Computed values

TASK predicts that the (010) facet of alumina (Al2O3) in C2/c, monoclinic (5.7 Å slab) has a calculated minimum direct band gap of 5.865 eV. Measurements on bulk Al2O3 (α, R-3c) find a band gap of 8.8 eV (direct). r²SCAN predicts that the (11-20) facet of Mg2S3Te2Zn3 in R3m, rhombohedral (8.2 Å slab) has a calculated minimum direct band gap of 2.672 eV. r²SCAN gives the (110) facet of Ba2Bi2S5 in C2/m, monoclinic (9.7 Å slab) a calculated minimum direct band gap of 1.735 eV. HSE06 predicts that the (110) facet of AsIn2N in Pmc2_1, orthorhombic (10.1 Å slab) has a calculated minimum direct band gap of 1.169 eV. HSEsol+SOC gives the (001) surface of Ba2SrS3 in Immm (13.2 Å film) a calculated minimum direct band gap of 2.957 eV. HISS predicts that the (11-20) surface of Pb4CdS3Se2 in R3m (8.3 Å film) has a calculated minimum direct band gap of 2.509 eV. HSE06 gives the (100) facet of Cl5Cs2NbSe in I4mm, tetragonal (10.9 Å slab) a calculated minimum direct band gap of 2.733 eV. HISS gives Ga3SeS2 in Cm a calculated minimum direct band gap of 2.691 eV and a harmonic mean of the directional hole effective masses of 0.430 m_e. HSE06 predicts that the (010) surface of Cd3Zn2S3Te2 in Cm (6.3 Å film) has a calculated minimum direct band gap of 2.663 eV. HSE06+D3 gives a two-dimensional structure of scandium thiophosphate (ScPS4) in P-1, triclinic (N = 2 layers) a calculated minimum direct band gap of 3.091 eV and a harmonic mean of the directional hole effective masses of 1.480 m_e. HSE06 predicts that a (10-10)-oriented film of Br6NaRb2Rh (thickness ≈ 13 Å, indices referred to the ordered cell) has a calculated minimum direct band gap of 3.211 eV. HISS+SOC gives the (110) facet of ordered BaSe0.5Te0.5 in P4/mmm, tetragonal (6.8 Å slab) a calculated minimum direct band gap of 2.795 eV. HSE06 gives a (0001)-oriented film of magnesium bismuthide (Mg3Bi2) (thickness: approx. 14 Å) a calculated minimum direct band gap of 0.771 eV. r²SCAN+rVV10 predicts that a sheet of NbS2Br2 in C2/m (3 layers) has a calculated minimum direct band gap of 1.786 eV. rVV10 gives a sheet of Bi2In2Sb2Te9 in C2/m (2 layers) a calculated minimum direct band gap of 0.296 eV. r²SCAN+D3(BJ) predicts that a two-dimensional structure of Hf2Se6Ti in P-31m, trigonal (N = 2 layers) has a calculated minimum direct band gap of 0.845 eV.